First-principles data

Task: estimate the r2SCAN result for Sc₄RhIn₁₂ [Im-3m].
Answer: unscreened Drude plasma energy 3.40 eV, lowest plasmon excitation energy 12.21 eV, −Re(ε)/Im(ε) at a wavelength of 633 nm 0.10, solar absorptance at zero transmittance 37 %, daylight transmittance of a 10 nm film 19 % and mean imaginary part of the interband dielectric function from 800 to 2500 nm 52

Q: What does r2SCAN give for Y₂ScZrO [P4/mmm]?
A: The unscreened Drude plasma energy is 2.50 eV, the lowest plasmon excitation energy is 7.76 eV, the −Re(ε)/Im(ε) at a wavelength of 633 nm is 0.09, the solar absorptance at zero transmittance is 47 %, the daylight transmittance of a 10 nm film is 34 % and the hyperbolic window width is 0.00 eV.

Task: estimate the r2SCAN result for FeCo₂ [P4/mmm].
Answer: unscreened Drude plasma energy 7.19 eV, lowest unscreened intraband plasma energy over electric-field directions 6.99 eV, lowest plasmon excitation energy 15.75 eV, −Re(ε)/Im(ε) at a wavelength of 633 nm 0.08, solar absorptance at zero transmittance 35 % and daylight transmittance of a 10 nm film 27 %

Q: What does r2SCAN give for TaNi₂B₂ [I4/mmm]?
A: The unscreened Drude plasma energy is 5.26 eV, the lowest unscreened intraband plasma energy over electric-field directions is 4.10 eV, the lowest plasmon excitation energy is 21.42 eV, the −Re(ε)/Im(ε) at a wavelength of 633 nm is 0.06, the solar absorptance at zero transmittance is 39 % and the daylight transmittance of a 10 nm film is 26 %.

Task: estimate the r2SCAN result for YScCTe [P6₃mc].
Answer: unscreened Drude plasma energy 2.04 eV, lowest unscreened intraband plasma energy over electric-field directions 1.38 eV, lowest plasmon excitation energy 0.63 eV, width of the transparent window on the high-energy side of the plasmon 0.00 eV, solar absorptance at zero transmittance 63 % and daylight transmittance of a 10 nm film 36 %

Q: What does r2SCAN give for Ta₆Mo₂Os [C2/m]?
A: The unscreened Drude plasma energy is 5.49 eV, the lowest unscreened intraband plasma energy over electric-field directions is 4.57 eV, the lowest plasmon excitation energy is 23.64 eV, the solar absorptance at zero transmittance is 40 %, the daylight transmittance of a 10 nm film is 17 % and the hyperbolic window width is 0.00 eV.

Q: What does r2SCAN give for InAlSn [F-43m]?
A: The unscreened Drude plasma energy is 4.15 eV, the lowest plasmon excitation energy is 12.59 eV, the −Re(ε)/Im(ε) at a wavelength of 633 nm is 2.6, the solar absorptance at zero transmittance is 16 %, the daylight transmittance of a 10 nm film is 27 % and the mean imaginary part of the interband dielectric function from 800 to 2500 nm is 94.

Task: estimate the r2SCAN result for V₃CoNi₂ [P4/mmm].
Answer: unscreened Drude plasma energy 5.00 eV, lowest unscreened intraband plasma energy over electric-field directions 3.59 eV, lowest plasmon excitation energy 14.42 eV, −Re(ε)/Im(ε) at a wavelength of 633 nm 0.02, solar absorptance at zero transmittance 35 % and daylight transmittance of a 10 nm film 15 %

Task: estimate the r2SCAN result for Co₃PtAl₄ [P4/mmm].
Answer: unscreened Drude plasma energy 4.93 eV, lowest unscreened intraband plasma energy over electric-field directions 3.97 eV, lowest plasmon excitation energy 20.22 eV, −Re(ε)/Im(ε) at a wavelength of 633 nm 0.01, solar absorptance at zero transmittance 47 % and daylight transmittance of a 10 nm film 34 %

Task: estimate the r2SCAN result for Ca3Mg4Pd4 [Immm].
Answer: unscreened Drude plasma energy 4.18 eV, lowest unscreened intraband plasma energy over electric-field directions 3.66 eV, lowest plasmon excitation energy 8.64 eV, −Re(ε)/Im(ε) at a wavelength of 633 nm 1.2, solar absorptance at zero transmittance 29 % and daylight transmittance of a 10 nm film 41 %

Task: estimate the r2SCAN result for ZrPo [P6₃/mmc].
Answer: unscreened Drude plasma energy 2.65 eV, lowest unscreened intraband plasma energy over electric-field directions 2.60 eV, lowest plasmon excitation energy 17.44 eV, solar absorptance at zero transmittance 46 %, daylight transmittance of a 10 nm film 26 % and hyperbolic window width 0.00 eV

Q: What does r2SCAN+rVV10 give for La₂MgBi₅ [Cmmm]?
A: The unscreened Drude plasma energy is 4.64 eV, the lowest unscreened intraband plasma energy over electric-field directions is 3.94 eV, the lowest plasmon excitation energy is 14.18 eV, the −Re(ε)/Im(ε) at a wavelength of 633 nm is 0.26, the solar absorptance at zero transmittance is 34 % and the daylight transmittance of a 10 nm film is 21 %.

Q: What does r2SCAN give for Sr₂PtCu₃Sb₄ [P-4m2]?
A: The unscreened Drude plasma energy is 4.37 eV, the lowest unscreened intraband plasma energy over electric-field directions is 3.07 eV, the lowest plasmon excitation energy is 13.52 eV, the solar absorptance at zero transmittance is 43 %, the daylight transmittance of a 10 nm film is 43 % and the hyperbolic window width is 0.00 eV.

Q: What does r2SCAN give for Y₅Ga₂Sb [I4/mcm]?
A: The unscreened Drude plasma energy is 2.18 eV, the lowest unscreened intraband plasma energy over electric-field directions is 1.99 eV, the lowest plasmon excitation energy is 13.76 eV, the −Re(ε)/Im(ε) at a wavelength of 633 nm is 0.09, the solar absorptance at zero transmittance is 50 % and the daylight transmittance of a 10 nm film is 37 %.

Q: What does r2SCAN give for BaRh2P4 [I4/mmm]?
A: The unscreened Drude plasma energy is 4.21 eV, the lowest unscreened intraband plasma energy over electric-field directions is 3.45 eV, the lowest plasmon excitation energy is 14.48 eV, the solar absorptance at zero transmittance is 49 %, the daylight transmittance of a 10 nm film is 38 % and the hyperbolic window width is 0.00 eV.

Task: estimate the r2SCAN result for CaRu2As2 [I4/mmm].
Answer: unscreened Drude plasma energy 3.82 eV, lowest unscreened intraband plasma energy over electric-field directions 3.40 eV, solar absorptance at zero transmittance 52 %, daylight transmittance of a 10 nm film 27 % and mean imaginary part of the interband dielectric function from 800 to 2500 nm 14

Task: estimate the r2SCAN result for Pd8GeTe2 [C2/m].
Answer: unscreened Drude plasma energy 3.55 eV, lowest unscreened intraband plasma energy over electric-field directions 2.75 eV, lowest plasmon excitation energy 12.98 eV, −Re(ε)/Im(ε) at a wavelength of 633 nm 0.17, solar absorptance at zero transmittance 43 % and daylight transmittance of a 10 nm film 28 %

Q: What does r2SCAN give for Mg₅Al₂ [Ibam]?
A: The unscreened Drude plasma energy is 5.48 eV, the lowest unscreened intraband plasma energy over electric-field directions is 5.22 eV, the lowest plasmon excitation energy is 12.17 eV, the −Re(ε)/Im(ε) at a wavelength of 633 nm is 1.0, the solar absorptance at zero transmittance is 22 % and the daylight transmittance of a 10 nm film is 12 %.

Task: estimate the r2SCAN result for Mg₃NiSi₃ [C2/m].
Answer: unscreened Drude plasma energy 4.41 eV, lowest unscreened intraband plasma energy over electric-field directions 3.48 eV, lowest plasmon excitation energy 16.08 eV, solar absorptance at zero transmittance 47 %, daylight transmittance of a 10 nm film 24 % and hyperbolic window width 0.00 eV

Q: What does r2SCAN give for Sc4SiTeSe2 [P2/m]?
A: The unscreened Drude plasma energy is 3.69 eV, the lowest unscreened intraband plasma energy over electric-field directions is 2.84 eV, the lowest plasmon excitation energy is 17.54 eV, the solar absorptance at zero transmittance is 58 %, the daylight transmittance of a 10 nm film is 42 % and the hyperbolic window width is 0.22 eV.

Q: What does r2SCAN give for Ta₆C₃N [R3]?
A: The unscreened Drude plasma energy is 3.29 eV, the lowest unscreened intraband plasma energy over electric-field directions is 3.20 eV, the solar absorptance at zero transmittance is 45 %, the daylight transmittance of a 10 nm film is 21 % and the mean imaginary part of the interband dielectric function from 800 to 2500 nm is 30.

Task: estimate the r2SCAN result for Mg₂Pd₈Bi [C2/m].
Answer: unscreened Drude plasma energy 4.01 eV, lowest unscreened intraband plasma energy over electric-field directions 3.26 eV, −Re(ε)/Im(ε) at a wavelength of 633 nm 0.42, solar absorptance at zero transmittance 35 %, daylight transmittance of a 10 nm film 26 % and hyperbolic window width 0.00 eV

Task: estimate the r2SCAN result for CaCuGe [P63/mmc].
Answer: unscreened Drude plasma energy 4.93 eV, lowest unscreened intraband plasma energy over electric-field directions 3.44 eV, lowest plasmon excitation energy 3.35 eV, width of the transparent window on the high-energy side of the plasmon 0.00 eV, solar absorptance at zero transmittance 43 % and daylight transmittance of a 10 nm film 31 %

Q: What does r2SCAN give for TiV5Mo4 [P4/mmm]?
A: The unscreened Drude plasma energy is 5.53 eV, the lowest unscreened intraband plasma energy over electric-field directions is 3.86 eV, the lowest plasmon excitation energy is 10.90 eV, the −Re(ε)/Im(ε) at a wavelength of 633 nm is 0.01, the solar absorptance at zero transmittance is 34 % and the daylight transmittance of a 10 nm film is 16 %.

Q: What does r2SCAN give for Sc₃Ru₂Ga [P4/mmm]?
A: The unscreened Drude plasma energy is 5.22 eV, the lowest unscreened intraband plasma energy over electric-field directions is 3.99 eV, the lowest plasmon excitation energy is 13.37 eV, the solar absorptance at zero transmittance is 45 %, the daylight transmittance of a 10 nm film is 28 % and the hyperbolic window width is 0.00 eV.

Task: estimate the r2SCAN result for Ca₅Au₂In [I4/mcm].
Answer: unscreened Drude plasma energy 2.54 eV, lowest plasmon excitation energy 10.39 eV, −Re(ε)/Im(ε) at a wavelength of 633 nm 0.80, solar absorptance at zero transmittance 34 %, daylight transmittance of a 10 nm film 39 % and hyperbolic window width 0.00 eV

Task: estimate the r2SCAN result for TiPt₂Zn₂ [C2/m].
Answer: unscreened Drude plasma energy 4.00 eV, lowest unscreened intraband plasma energy over electric-field directions 2.92 eV, lowest plasmon excitation energy 12.37 eV, solar absorptance at zero transmittance 43 %, daylight transmittance of a 10 nm film 19 % and hyperbolic window width 0.00 eV

Task: estimate the r2SCAN result for MoNi₉Ge₂ [P4/mmm].
Answer: unscreened Drude plasma energy 2.58 eV, lowest unscreened intraband plasma energy over electric-field directions 1.79 eV, lowest plasmon excitation energy 17.70 eV, −Re(ε)/Im(ε) at a wavelength of 633 nm 0.27, solar absorptance at zero transmittance 35 % and daylight transmittance of a 10 nm film 15 %

Q: What does r2SCAN give for Cu₂AuSiS₄ [I-42m]?
A: The unscreened Drude plasma energy is 2.24 eV, the lowest unscreened intraband plasma energy over electric-field directions is 1.90 eV, the lowest plasmon excitation energy is 18.46 eV, the solar absorptance at zero transmittance is 74 %, the daylight transmittance of a 10 nm film is 87 % and the hyperbolic window width is 0.00 eV.

Q: What does r2SCAN give for Mg₈NiIn₅ [I-4]?
A: The unscreened Drude plasma energy is 4.04 eV, the lowest unscreened intraband plasma energy over electric-field directions is 3.68 eV, the lowest plasmon excitation energy is 11.27 eV, the −Re(ε)/Im(ε) at a wavelength of 633 nm is 1.3, the solar absorptance at zero transmittance is 18 % and the daylight transmittance of a 10 nm film is 17 %.

Task: estimate the r2SCAN+rVV10 result for Ag₂PdGeSe₄ [I-4].
Answer: unscreened Drude plasma energy 2.65 eV, lowest plasmon excitation energy 14.39 eV, solar absorptance at zero transmittance 62 %, daylight transmittance of a 10 nm film 65 %, hyperbolic window width 0.00 eV and mean imaginary part of the interband dielectric function from 800 to 2500 nm 14

Q: What does r2SCAN give for CaAu₆In [Amm2]?
A: The unscreened Drude plasma energy is 6.31 eV, the lowest unscreened intraband plasma energy over electric-field directions is 5.56 eV, the −Re(ε)/Im(ε) at a wavelength of 633 nm is 1.9, the solar absorptance at zero transmittance is 21 %, the daylight transmittance of a 10 nm film is 38 % and the hyperbolic window width is 0.00 eV.